Simulation summary

Formula  Space group  System  Theory  ΔEf [eV]
CuSe2  Pa-3  neutral Se vacancy, 24-atom cell, Se-rich  PET-MAD-S 1.6 (machine-learned potential)  0.97